DFT results

In experiments on Fe3Na5F14 (γ, P42212), the ordered moment is 5.2 μB (for Fe, neutron diffraction). We ran HSE06 on Fe3Na5F14 [P21/c] and found that its largest magnitude of the magnetisation integrated over one Fe-centred atomic sphere is 4.11 μ_B and its largest magnitude of the magnetisation integrated over one F-centred atomic sphere is 0.11 μ_B.
When Sr3Ga4Ge4 [C2/m] is calculated with r2SCAN, the closest Ge–Ge contact distance is 2.52 angstrom, the shortest Ga–Ge distance is 2.53 angstrom, the shortest Sr–Ga distance is 3.16 angstrom and the shortest Sr–Ge distance is 3.20 angstrom.
We ran r2SCAN on SnBa4Ge [C2/c] and found that its total spin moment (SOC included) is 0.72 μB per formula unit.
We ran r2SCAN+U on MoZrO4 [I41/amd] and found that its avg. spin mag. moment per Mo (own + induced) is 2 μ_B.
When beta-ZnNi [Pm-3m] is calculated with r2SCAN, the magnetization is 0.097 T and the spin polarization of the density of states at the Fermi level is 11 %.
When Sn2ScNaF8 [P-1] is calculated with r2SCAN+rVV10, the electron effective mass m* along a direction tilted 17° from the reciprocal axis b* is 0.56 m_e, the electron effective mass at 14° from the normal to the bc plane is 0.96 m_e and the electron effective mass at 8° from the c axis is 1.5 m_e.
We ran r2SCAN on In2Cu3Ni3 [Pmmm] and found that its Ni 3d PDOS per atom integrated over occupied states is 9.0, its band center ε_3d − EF of occupied Ni states is -1.65 eV, its Cu 3d PDOS per atom integrated over occupied states is 9.7, its band center ε_3d − EF of occupied Cu states is -3.23 eV, its In 5s PDOS per atom integrated over occupied states is 1.3 and its band center ε_5s − EF of occupied In states is -6.62 eV.
When OsTl3Br2Cl6 [C2/m] is calculated with r2SCAN+rVV10, the Tl 6s PDOS per atom integrated over occupied states is 1.9, the Tl 6s-band center vs. VBM (occupied states) is -3.62 eV, the Tl 6p PDOS per atom integrated over occupied states is 0.8, the Os 5d PDOS per atom integrated over occupied states is 5.9, the Os 5d-band center vs. VBM (occupied states) is -4.21 eV and the Br 4p PDOS per atom integrated over occupied states is 5.4.